| Crystal | Case | Functional | Remark | Isotropic ¹⁷O hyperfine coupling a [MHz] | Axial ¹⁷O hyperfine coupling b (A∥ = a + 2b) [MHz] | Quadrupole coupling eQVzz/h of ¹⁷O [MHz] | Net spin on the atom (in its Voronoi cell) [electrons] |
|---|---|---|---|---|---|---|---|
| m-hafnia | complex formed by zirconium substituting for hafnium and tin substituting for hafnium, charge -1, spin 1/2, about C1 symmetry, nucleus: O with 3 Hf at 2.12 to 2.19 Å and 1 Sn at 2.31 Å, 2.31 Å from the atom with the most spin | PBEsol on HSE06 geometries | this charge is never the stable one | -86.6 | -11.0 | -1.02 | 0.089 |